DFT results

Compound & Space group & Theory & ΔE$_{f}$ [eV per atom] & experimental value \\
\hline
Ge2 O6 Sn1 & C2/c & DFT-r2SCAN & -1.8 & - \\
Ga2 O6 Sr3 & Cmce & DFT-r2SCAN & -2.5 & - \\
Ca1 Fe1 Mg14 O16 & Pmmm & r2SCAN+U & -2.9 & - \\
I4 Nb1 & Cmc2$_{1}$ & r2SCAN+rVV10 & -0.6 & formation enthalpy -260 kJ/mol \\